Relaxed structures from a DFT study of an O vacancy near the interface of amorphous La2O3 on amorphous HfO2

They can include metastable forms and reference structures, such as a clean host or a free molecule. Learned potentials proposed many of the starting structures, and made any amorphous part.

A periodic cell (Hf80La72O267), relaxed in HSE06:
419
Lattice="11 11 0 -11 11 0 0 0 24.8596" pbc="T T T"
La -9.018 9.193 0.105
La 1.975 9.226 0.079
O 4.462 6.171 0.299
Hf -1.382 7.126 0.322
La 1.211 15.71 0.26
O 4.419 17.167 0.306
Hf -1.302 18.155 0.338
O -2.712 13.214 0.357
O 8.275 13.179 0.367
La 1.115 4.755 0.465
O 0.507 7.529 0.827
La -3.371 10.515 0.944
La 7.565 10.587 0.855
O -10.263 10.843 0.9
O 0.748 10.903 0.861
O 0.608 18.388 0.874
La -6.51 12.926 1.127
La 4.393 12.947 1.087
La -3.412 15.405 1.403
O -2.126 19.586 1.4
La -3.397 4.336 1.476
O -2.202 8.475 1.484
O 5.923 8.631 1.53
O 0.315 14.071 1.476
O 0.303 2.933 1.555
O -1.427 5.549 1.61
O -5.105 8.579 1.589
O -1.519 16.696 1.726
O 2.882 8.556 2.04
O -8.104 8.628 2.07
O -4.898 11.568 2.337
O 6.026 11.623 2.263
O 3.809 14.755 2.394
O -6.676 14.694 2.532
La 4.035 5.952 2.745
O 1.552 5.604 2.886
La 4.061 16.942 2.854
La -10.125 11.768 3.003
La 0.783 11.756 2.973
O -4.574 16.837 2.982
O -4.597 5.697 3.064
O 3.266 11.789 3.14
La 0.82 7.848 3.227
La 4.585 9.775 3.176
O -7.65 11.852 3.185
La -6.4 9.758 3.26
La -3.209 18.771 3.35
O -1.519 11.185 3.367
La 0.874 18.965 3.353
La -3.295 7.669 3.472
O 9.617 11.248 3.544
O -2.858 14.537 3.487
O -2.827 3.453 3.552
La -0.387 4.131 3.643
La -0.336 15.282 3.638
O 1.619 16.851 3.729
La 7.598 12.192 4.033
La -3.359 12.318 4.033
O -1.19 7.743 4.427
O 1.087 9.92 4.395
O -1.209 18.883 4.447
O 1.131 2.587 4.544
O 6.688 9.465 4.467
O -9.815 9.993 4.507
O 1.012 13.567 4.493
La 3.508 13.714 4.538
O -4.397 9.32 4.569
La -7.423 13.753 4.601
O 4.184 5.09 4.994
O -7.125 8.165 5.017
O 3.964 8.321 5.022
La -4.432 15.651 5.014
O 4.297 15.908 5.033
La -4.401 4.491 5.279
O 5.811 13.248 5.277
O -5.1 13.41 5.45
La -1.081 10.004 5.635
La 9.937 10.078 5.703
O -3.639 17.666 5.749
O -3.633 6.609 5.836
O -0.908 15.365 5.814
O -0.816 4.313 5.866
La 2.697 10.364 6.161
O 8.436 11.832 6.212
O -2.432 11.855 6.167
La -8.293 10.406 6.283
La 2.613 17.348 6.33
O 0.803 7.457 6.506
La 5.84 8.368 6.462
O 0.698 18.601 6.539
La 2.83 6.396 6.589
La -1.315 6.475 6.611
La -5.321 8.166 6.578
La -1.376 17.541 6.604
O 2.849 12.889 6.707
O -8.065 12.86 6.76
La 0.634 2.61 6.928
La 0.533 13.598 6.856
O 5.086 10.476 7.122
O 0.639 10.72 7.1
O -5.885 10.397 7.174
O -10.375 10.828 7.199
La -4.334 12.113 7.426
La 6.583 12.251 7.437
O -1.752 8.75 7.616
O 1.699 15.475 7.628
O -1.895 19.788 7.64
O 1.811 4.485 7.713
O 3.115 8.617 7.802
O -7.919 8.651 7.877
O 4.296 16.792 7.89
O 6.497 14.54 7.963
O 4.51 5.603 8.075
La 3.898 14.463 8.259
La -7.053 14.335 8.434
La 0.682 8.783 8.502
La 0.67 19.804 8.556
O -4.486 14.024 8.723
O -1.337 5.936 8.916
O -1.374 16.903 8.868
O -5.045 8.064 9.102
O 5.955 8.152 9.087
O 0.57 2.337 9.348
La 4.372 9.919 9.349
O 0.501 13.28 9.257
La -6.618 9.9 9.442
O -3.508 11.099 9.48
O 7.46 11.284 9.527
La -3.24 4.794 9.588
La -2.88 8.883 9.644
O 4.471 12.333 9.564
La 8.072 9.002 9.677
O -6.654 12.245 9.725
La -3.262 15.8 9.67
La 0.619 4.853 9.931
La 0.534 15.849 9.89
O 1.791 7.023 10.001
O 2.129 10.264 9.977
La 3.934 17.58 9.969
O 1.669 18.046 10.027
La 4.068 6.551 10.083
O -8.893 10.251 10.057
La -1.283 11.977 10.191
La 9.752 12.024 10.21
O -0.708 9.625 10.329
O 2.867 14.982 10.355
O -0.738 20.628 10.375
O 2.908 3.961 10.474
O -1.796 3.383 10.568
O -1.7 14.467 10.596
La 2.153 12.393 10.654
La -8.854 12.321 10.863
O 5.916 15.066 11.119
La -4.849 12.864 11.168
O -5.147 15.17 11.221
La 6.115 12.762 11.306
O -7.095 8.507 11.553
O 3.954 8.559 11.576
La 1.351 8.812 11.732
O -3.145 5.921 11.761
O -3.153 16.956 11.781
La 1.317 19.812 11.778
O -2.655 12.213 12.08
O 8.348 12.204 12.138
O 0.103 12.314 12.186
O 0.062 1.344 12.251
O -3.314 9.532 12.297
O 7.672 9.556 12.329
O 4.403 16.851 12.328
O 0.917 4.663 12.431
O 4.397 5.901 12.427
O -0.21 7.137 12.369
O 3.825 12.639 12.365
O 0.917 15.655 12.416
O -0.226 18.117 12.391
La 3.132 3.931 12.82
Hf -4.643 5.125 12.816
La 3.113 14.901 12.764
La -1.387 3.242 12.905
La -1.356 14.24 12.884
Hf -4.626 16.169 12.898
La -2.339 7.665 13.11
O -8.924 10.812 13.144
La -2.336 18.689 13.119
O 2.03 10.68 13.227
Hf -6.775 7.655 13.322
Hf 4.23 7.719 13.365
O -3.773 14.332 13.368
O 7.198 14.31 13.366
O -4.984 11.78 13.546
O 2.223 7.499 13.58
Hf -2.975 10.996 13.568
Hf 8.054 10.993 13.628
O 6.018 11.772 13.597
O 2.217 18.47 13.588
O -4.779 7.169 13.666
O 6.231 7.22 13.71
Hf 0.731 6.182 13.815
Hf 0.723 17.158 13.822
Hf -7.059 11.348 13.963
Hf 3.852 11.371 14.001
O -1.159 9.882 14.119
O 9.877 9.882 14.137
Hf 0.394 11.546 14.1
Hf 0.437 0.589 14.155
O -6.604 9.4 14.401
O 4.41 9.453 14.451
O -1.44 12.491 14.509
O -5.78 15.374 14.516
O 5.203 15.36 14.473
O -1.411 1.505 14.558
O 1.31 2.31 14.628
O 1.3 13.26 14.604
O -0.415 4.582 14.736
O -0.425 15.563 14.729
O 2.375 5.05 14.905
O -3.106 5.843 14.855
Hf -4.725 13.464 14.929
O 2.37 16 14.871
O -3.118 16.839 14.853
O -0.697 7.248 15.033
O -6.826 12.986 15.005
Hf 6.273 13.456 14.96
O -0.701 18.238 15.048
O 4.178 12.985 15.076
O -3.366 8.943 15.448
O -6.561 7.026 15.469
O 4.454 7.065 15.506
O 7.654 8.967 15.456
O -3.536 11.759 15.639
Hf -4.467 7.109 15.744
O 7.486 11.767 15.665
Hf 6.558 7.132 15.776
O -8.325 10.842 15.882
O 2.712 10.872 15.917
Hf 1.114 3.727 15.988
Hf 1.107 14.684 15.958
O -2.953 3.3 16.069
Hf 4.109 4.909 16.134
Hf -1.297 8.945 16.061
O -2.94 14.297 16.058
Hf 4.108 15.874 16.115
Hf -1.284 19.946 16.071
Hf -1.605 5.477 16.159
O -0.03 11.01 16.175
O 10.973 11.021 16.204
Hf -1.612 16.46 16.155
Hf -7.079 9.093 16.393
Hf 3.945 9.11 16.438
O -5.903 11.003 16.445
O 5.117 11.027 16.506
Hf -1.741 12.438 16.623
Hf 9.274 12.452 16.676
O 2.916 3.422 16.854
O 0.396 5.668 16.91
O -5.545 13.98 16.857
O 5.434 14.028 16.87
O 2.885 14.415 16.864
O 0.393 16.642 16.895
Hf -4.187 10.247 17.014
Hf 6.83 10.266 17.043
O -2.295 7.21 17.07
O -2.321 18.199 17.065
O -0.319 2.905 17.176
O -5.08 5.57 17.198
O -5.273 8.446 17.198
O 2.22 8.375 17.201
O 5.758 8.461 17.23
Hf -7.237 12.516 17.15
Hf 3.757 12.524 17.175
O -0.321 13.868 17.164
O -5.083 16.562 17.225
O 2.218 19.363 17.2
O -2.19 10.448 17.423
O 8.823 10.443 17.437
Hf -9.558 10.347 17.558
Hf 1.433 10.345 17.552
O 3.337 17.021 17.636
O 3.341 6.04 17.66
O -0.169 8.955 17.736
O -0.159 19.948 17.748
Hf -3.893 14.636 17.854
Hf 7.102 14.662 17.859
O -2.26 4.893 18.042
O -9.148 12.379 18.036
O -2.266 15.887 18.04
O 1.84 12.365 18.058
O -7.517 10.321 18.245
O -3.069 12.814 18.202
O 7.888 12.818 18.21
Hf 1.428 6.605 18.321
O 3.48 10.312 18.269
Hf 1.428 17.582 18.303
O 1.425 4.505 19.016
Hf 4.831 6.233 18.991
Hf -6.17 6.253 18.963
O -4.772 10.305 18.965
O 6.246 10.313 18.992
O 1.419 15.504 19.016
O -0.894 1.058 19.119
O -6.397 12.683 19.134
O 4.614 12.69 19.143
Hf 0.577 2.627 19.179
Hf -2.121 6.523 19.196
O -2.53 8.504 19.24
O 8.471 8.506 19.242
O -0.877 12.033 19.201
Hf 0.562 13.623 19.171
Hf -2.121 17.522 19.19
Hf -1.153 9.999 19.339
Hf 9.849 10.017 19.329
O -4.16 6.525 19.62
O -10.077 10.327 19.577
O 0.93 10.273 19.566
O -0.151 17.944 19.644
O -0.149 6.964 19.657
O -4.156 17.509 19.66
O 4.453 15.562 19.84
O 4.429 4.545 19.863
Hf -6.541 10.792 19.937
Hf 4.467 10.793 19.94
O -3.992 14.393 19.856
O 7.03 14.429 19.865
O 2.709 6.64 20.098
O -6.219 7.931 20.095
O 4.778 7.934 20.085
O 2.713 17.637 20.087
Hf -4.323 8.634 20.153
Hf 6.677 8.624 20.159
O -1.051 3.297 20.326
O -1.074 14.309 20.305
Hf -2.565 12.845 20.353
Hf 8.444 12.868 20.353
Hf 2.424 4.672 20.844
O -2.552 10.736 20.789
O 8.492 10.764 20.793
O 1.716 13.614 20.844
Hf -5.757 13.832 20.803
Hf 5.263 13.847 20.787
Hf 2.432 15.676 20.825
O 1.711 2.616 20.864
O -7.852 9.641 21.139
O 3.154 9.654 21.159
O -0.649 20.116 21.239
O -1.939 5.869 21.292
O -0.665 9.13 21.264
O -1.933 16.867 21.287
O -5.273 9.964 21.402
O 5.731 9.957 21.399
O 0.637 5.213 21.511
Hf 1.224 9.947 21.478
Hf -9.769 9.953 21.483
O 0.646 16.212 21.513
O 6.709 12.69 21.64
O -6.882 12.056 21.655
O 4.122 12.062 21.651
O -4.3 12.676 21.652
Hf -7.392 7.648 21.848
Hf 3.608 7.652 21.845
O -3.455 7.951 21.807
O 7.575 7.956 21.808
Hf -0.187 7.025 21.946
Hf -0.18 18.027 21.927
O 3.734 14.506 22.026
O -7.287 14.489 22.068
Hf -0.873 4.036 22.297
Hf -0.899 15.042 22.255
O -4.903 15.248 22.287
O 6.124 15.243 22.312
O -1.915 2.205 22.417
O 1.534 8.133 22.438
O -1.907 13.19 22.404
O 1.542 19.125 22.425
Hf -3.643 5.952 22.507
Hf -2.45 9.575 22.549
Hf 8.591 9.574 22.53
Hf -3.657 16.944 22.479
O 3.002 5.849 22.579
O 2.991 16.843 22.592
O -5.625 6.683 22.706
O 5.381 6.706 22.685
O -9.892 11.431 22.718
O 1.097 11.444 22.69
Hf 2.481 13.018 22.812
Hf -8.535 13.036 22.875
Hf -5.994 10.73 23.126
Hf 4.998 10.724 23.111
O 0.64 3.115 23.4
O -2.599 4.405 23.428
O -1.338 8.065 23.355
O 0.642 14.134 23.356
O -2.615 15.396 23.394
O -1.261 19.105 23.368
Hf -3.739 13.568 23.485
Hf 7.268 13.583 23.484
Hf 4.487 4.764 23.63
O -6.887 8.836 23.647
O 4.114 8.834 23.646
Hf 4.515 15.777 23.619
O -0.378 5.763 23.669
O -0.399 16.755 23.663
O -4.3 9.438 23.845
O 6.701 9.46 23.81
O -1.907 10.724 23.992
O 9.078 10.756 23.957
O -7.609 11.608 24.138
O 3.376 11.587 24.122
O -4.917 11.974 24.227
O 6.056 11.999 24.194
O 3.078 14.396 24.373
O -3.568 17.635 24.426
O 3.069 3.441 24.468
O -3.591 6.626 24.457
La -0.511 1.429 24.608
Hf 5.705 7.763 24.621
La -0.533 12.462 24.574
Hf -5.321 7.754 24.66
O -5.125 14.628 24.734
O 5.865 14.64 24.779

A periodic cell (Hf80La72O267, charge -1, net moment 1 μB), relaxed in HSE06:
419
Lattice="11 11 0 -11 11 0 0 0 24.8596" pbc="T T T"
La -9.02 9.155 0.128
La 1.977 9.172 0.112
La 1.185 4.671 0.312
O 4.431 6.158 0.298
La 1.198 15.674 0.294
O 4.428 17.158 0.3
Hf -1.332 7.122 0.355
O -2.719 13.175 0.366
O 8.292 13.181 0.368
Hf -1.326 18.118 0.361
O 0.574 7.405 0.879
La -3.418 10.532 0.899
La 7.59 10.531 0.907
O -10.267 10.83 0.882
O 0.734 10.85 0.874
O 0.582 18.382 0.893
La -6.611 12.933 1.094
La 4.399 12.933 1.097
O 0.327 2.999 1.498
La -3.389 4.357 1.48
O -2.169 8.506 1.458
O 0.32 14.018 1.492
La -3.405 15.354 1.485
O -2.16 19.513 1.451
O -5.105 8.59 1.574
O 5.905 8.589 1.568
O -1.458 5.598 1.689
O -1.493 16.617 1.716
O -8.102 8.552 2.082
O 2.892 8.564 2.062
O -4.966 11.597 2.267
O 6.037 11.6 2.271
O -7.219 14.77 2.374
O 3.78 14.768 2.373
La 4.043 5.956 2.837
La 4.043 16.956 2.829
O -4.612 5.719 3.05
La -10.21 11.78 2.982
La 0.792 11.782 2.975
O -4.617 16.715 3.048
O -7.721 11.829 3.098
O 3.281 11.82 3.131
La -6.432 9.782 3.24
La 4.574 9.766 3.224
La 0.81 7.95 3.338
La -3.311 7.714 3.447
O -1.466 11.19 3.444
O 9.53 11.192 3.447
La -3.293 18.696 3.429
La 0.828 18.963 3.368
O -2.83 3.492 3.554
O -2.824 14.491 3.558
La -0.36 4.252 3.702
O 1.591 5.855 3.721
La -0.358 15.263 3.681
O 1.605 16.865 3.748
La -3.402 12.259 3.996
La 7.597 12.258 4.006
O 1.016 2.575 4.534
O -1.261 7.86 4.464
O -4.429 9.378 4.514
O 6.585 9.363 4.497
O -9.872 10.02 4.486
O 1.117 10.002 4.46
O 1.026 13.581 4.519
La -7.504 13.737 4.534
La 3.508 13.744 4.534
O -1.252 18.866 4.465
O 4.282 4.932 5.021
O 3.864 8.224 5.013
O 4.286 15.943 5.011
O -7.16 8.268 5.066
O -5.205 13.264 5.244
La -4.409 4.538 5.273
O 5.805 13.284 5.262
La -4.416 15.522 5.297
La -1.111 10.078 5.678
La 9.9 10.082 5.693
O -3.68 6.668 5.824
O -3.663 17.658 5.808
O -0.907 4.378 5.871
O -0.883 15.389 5.858
La 2.671 10.438 6.215
O -2.576 11.856 6.165
O 8.436 11.86 6.173
La 2.62 6.384 6.323
La -8.323 10.412 6.281
La 2.614 17.379 6.32
O 0.69 7.62 6.52
La 5.687 8.24 6.543
O 0.703 18.647 6.513
La -1.388 6.562 6.621
La -5.337 8.247 6.595
La -1.379 17.571 6.613
O -8.131 12.929 6.719
O 2.879 12.942 6.734
La 0.578 2.61 6.922
La 0.568 13.636 6.892
O 5.082 10.468 7.112
O 0.596 10.864 7.142
O -5.938 10.467 7.163
O -10.418 10.866 7.185
La -4.455 12.245 7.392
La 6.568 12.242 7.409
O 1.719 4.529 7.64
O 1.727 15.536 7.647
O -1.852 8.819 7.654
O -1.85 19.819 7.658
O 3.049 8.738 7.828
O 4.324 5.879 7.872
O -7.94 8.702 7.917
O -4.5 14.567 7.898
O 4.34 16.865 7.859
O 6.476 14.543 7.961
La -7.097 14.517 8.296
La 3.931 14.518 8.278
La 0.649 8.856 8.524
La 0.651 19.837 8.551
O -1.381 5.957 8.903
O -1.371 16.961 8.889
O -5.09 8.186 9.121
O 5.928 8.19 9.072
O 0.516 13.357 9.284
O 0.581 2.391 9.351
La 4.352 9.98 9.357
La -6.633 10.031 9.471
O -3.561 11.281 9.486
O 7.468 11.302 9.508
O -6.559 12.471 9.538
La -3.26 4.803 9.58
O 4.482 12.372 9.559
La -3.259 15.804 9.564
La -2.943 9.014 9.669
La 8.059 9.021 9.672
La 0.572 4.91 9.89
La 0.547 15.904 9.899
La 3.923 17.668 9.936
La 3.94 6.648 9.958
O 1.676 7.128 10.004
O -8.928 10.349 10.041
O 2.098 10.335 10.008
O 1.648 18.085 10.015
La -1.275 12.034 10.184
La 9.781 12.03 10.198
O 2.919 4.225 10.362
O -0.748 9.677 10.352
O 2.878 15.031 10.358
O -0.751 20.638 10.382
O -1.827 3.383 10.548
O -1.754 14.447 10.546
La 2.152 12.45 10.678
La -8.811 12.4 10.852
O -5.079 15.134 11.081
O 5.91 15.079 11.117
La -4.894 12.771 11.269
La 6.14 12.782 11.296
O -7.162 8.501 11.53
O 3.926 8.615 11.552
La 1.316 8.866 11.749
O -3.143 16.972 11.732
O -3.143 5.931 11.761
La 1.316 19.85 11.766
O -2.612 12.224 12.105
O 8.363 12.2 12.122
O 0.08 1.361 12.228
O 0.119 12.362 12.198
O 4.442 5.939 12.305
O -3.308 9.563 12.306
O 7.666 9.554 12.32
O 4.414 16.884 12.312
O 0.861 4.664 12.392
O -0.228 7.164 12.368
O 3.846 12.667 12.368
O 0.92 15.673 12.407
O -0.216 18.134 12.383
La 3.121 4.042 12.723
La 3.13 14.942 12.744
Hf -4.643 5.142 12.808
Hf -4.629 16.159 12.78
La -1.379 3.248 12.884
La -1.375 14.263 12.867
La -2.349 7.685 13.108
O -8.926 10.84 13.136
La -2.333 18.685 13.105
O 2.038 10.711 13.234
Hf -6.781 7.688 13.305
Hf 4.244 7.729 13.306
O -3.775 14.357 13.334
O 7.204 14.321 13.353
O 2.239 7.469 13.525
Hf -2.93 11.015 13.595
Hf 8.062 10.993 13.614
O -4.921 11.812 13.558
O 6.033 11.78 13.586
O 2.216 18.499 13.591
O -4.781 7.19 13.656
O 6.235 7.206 13.67
Hf 0.719 6.186 13.787
Hf -7.017 11.364 13.798
Hf 0.729 17.178 13.818
Hf 3.868 11.383 13.988
Hf 0.438 0.597 14.144
O -1.129 9.895 14.12
O 9.874 9.882 14.126
Hf 0.411 11.585 14.113
O -6.598 9.431 14.386
O 4.411 9.453 14.422
O -5.803 15.389 14.447
O -1.418 1.504 14.54
O -1.421 12.519 14.524
O 5.207 15.365 14.466
O 1.281 2.314 14.629
O 1.333 13.276 14.617
O -0.425 4.595 14.722
O -0.414 15.571 14.722
O 2.363 5.052 14.875
O -3.11 5.859 14.858
Hf -4.743 13.483 14.898
O 2.378 16.019 14.866
O -3.096 16.86 14.851
O -0.685 7.258 15.028
O -6.807 12.925 14.994
Hf 6.289 13.462 14.952
O -0.687 18.246 15.039
O 4.202 12.977 15.084
O -3.343 8.942 15.445
O -6.565 7.036 15.452
O 4.446 7.064 15.461
O 7.658 8.947 15.457
O -3.521 11.76 15.649
Hf -4.482 7.121 15.73
Hf 6.541 7.119 15.735
O 7.488 11.752 15.662
O -8.328 10.833 15.928
O 2.722 10.874 15.916
Hf 1.109 3.737 15.971
O -2.939 14.308 16.05
Hf 1.118 14.705 15.96
O -2.955 3.288 16.059
Hf 4.107 4.899 16.092
Hf -1.6 5.5 16.15
Hf -1.275 8.956 16.064
Hf 4.112 15.887 16.106
Hf -1.276 19.941 16.069
O -0.018 11.018 16.183
O 10.967 11.014 16.196
Hf -1.605 16.461 16.154
Hf -7.081 9.122 16.381
Hf 3.946 9.107 16.411
O -5.892 10.994 16.5
O 5.122 11.009 16.507
Hf -1.737 12.447 16.642
Hf 9.277 12.439 16.658
O 2.911 3.412 16.816
O -5.56 14.007 16.823
O 0.398 5.668 16.903
O 5.449 14.025 16.872
O 2.901 14.421 16.856
O 0.404 16.65 16.895
Hf -4.174 10.242 17.015
Hf 6.834 10.242 17.035
O -2.257 7.226 17.084
Hf -7.246 12.501 17.106
O -2.274 18.2 17.08
O -0.315 2.891 17.169
O -5.078 5.577 17.188
O -5.268 8.447 17.184
O 2.226 8.375 17.187
O 5.748 8.441 17.21
Hf 3.773 12.525 17.17
O -0.312 13.884 17.16
O -5.082 16.566 17.186
O 2.221 19.357 17.195
O -2.177 10.443 17.429
O 8.824 10.438 17.445
O 3.342 6.032 17.63
Hf -9.558 10.339 17.565
Hf 1.447 10.353 17.558
O 3.342 17.022 17.636
O -0.149 8.96 17.745
Hf -3.903 14.642 17.833
O -0.156 19.945 17.751
Hf 7.115 14.656 17.856
O -2.256 4.899 18.026
O -9.145 12.369 18.047
O -2.267 15.881 18.035
O 1.856 12.373 18.055
O -3.089 12.817 18.197
O 7.915 12.82 18.211
Hf 1.438 6.605 18.306
O -7.523 10.287 18.274
O 3.485 10.304 18.273
Hf 1.435 17.599 18.3
O 1.433 4.499 19
Hf -6.165 6.248 18.959
Hf 4.838 6.245 18.956
O -4.752 10.29 18.974
O 6.25 10.293 18.988
O 1.426 15.5 19.012
O -0.879 1.04 19.147
O -6.38 12.678 19.12
O 4.627 12.68 19.144
Hf 0.577 2.619 19.16
Hf -2.108 6.527 19.185
O -0.882 12.046 19.151
Hf 0.572 13.625 19.166
Hf -2.112 17.515 19.184
O -2.518 8.507 19.256
O 8.48 8.498 19.254
Hf -1.146 10.011 19.335
Hf 9.855 10.002 19.343
O -4.15 6.523 19.611
O -10.071 10.294 19.591
O 0.932 10.299 19.578
O -4.152 17.517 19.622
O -0.138 6.953 19.654
O -0.144 17.942 19.653
O 4.452 4.556 19.832
O -3.979 14.414 19.844
O 4.46 15.558 19.839
Hf -6.527 10.789 19.924
Hf 4.476 10.784 19.942
O 7.034 14.419 19.862
O 2.715 6.637 20.083
O -6.212 7.92 20.1
O 4.786 7.922 20.093
O 2.715 17.635 20.087
Hf -4.317 8.621 20.158
Hf 6.686 8.614 20.163
O -1.057 3.294 20.313
Hf -2.561 12.857 20.347
O -1.062 14.3 20.313
Hf 8.447 12.852 20.354
O 1.719 2.614 20.844
Hf 2.435 4.671 20.818
O 8.489 10.746 20.806
O -2.516 10.751 20.799
O 1.719 13.609 20.845
Hf -5.74 13.834 20.772
Hf 5.271 13.841 20.789
Hf 2.436 15.671 20.822
O -7.834 9.644 21.168
O 3.161 9.64 21.157
O -1.93 5.861 21.294
O -0.653 9.113 21.26
O -1.931 16.857 21.298
O -0.651 20.104 21.265
O 5.738 9.948 21.409
O -5.259 9.959 21.399
O 0.649 5.202 21.507
Hf -9.762 9.934 21.492
Hf 1.234 9.937 21.483
O 0.651 16.201 21.517
O -6.875 12.055 21.644
O -4.288 12.69 21.634
O 6.716 12.684 21.643
O 4.129 12.05 21.655
Hf 3.616 7.64 21.849
O -3.436 7.941 21.813
O 7.569 7.938 21.817
Hf -0.177 7.014 21.942
Hf -7.385 7.638 21.851
Hf -0.179 18.012 21.942
O -7.264 14.498 22.02
O 3.738 14.496 22.024
Hf -0.885 4.031 22.27
Hf -0.889 15.031 22.271
O -4.879 15.236 22.308
O 6.125 15.236 22.314
O -1.904 2.19 22.415
O 1.544 8.115 22.434
O -1.908 13.19 22.412
O 1.545 19.109 22.439
Hf -3.636 5.942 22.513
Hf -2.421 9.559 22.54
Hf 8.584 9.555 22.548
Hf -3.639 16.937 22.512
O 3.002 5.836 22.579
O 3.003 16.832 22.586
O -5.614 6.678 22.703
O 5.385 6.682 22.698
O -9.906 11.441 22.689
O 1.101 11.435 22.692
Hf -8.513 13.013 22.81
Hf 2.49 13.008 22.814
Hf -6.005 10.707 23.115
Hf 5.005 10.709 23.126
O 0.641 3.118 23.375
O -2.596 4.391 23.419
O -1.293 8.068 23.377
O 0.644 14.115 23.371
O -2.599 15.387 23.42
O -1.284 19.07 23.385
Hf -3.74 13.567 23.493
Hf 7.27 13.567 23.499
Hf 4.511 4.763 23.616
Hf 4.516 15.763 23.619
O -0.376 5.741 23.666
O -6.889 8.815 23.656
O 4.113 8.818 23.653
O -0.382 16.737 23.673
O -4.306 9.431 23.835
O 6.698 9.434 23.837
O -1.919 10.722 23.98
O 9.078 10.728 23.982
O -7.624 11.585 24.118
O 3.383 11.582 24.128
O -4.937 11.976 24.192
O 6.069 11.98 24.204
O 3.074 3.391 24.371
O 3.08 14.386 24.373
O -3.578 6.617 24.459
O -3.579 17.616 24.456
La -0.514 1.419 24.578
La -0.525 12.427 24.576
Hf -5.311 7.742 24.656
Hf 5.689 7.739 24.652
O -5.135 14.626 24.774
O 5.87 14.628 24.781
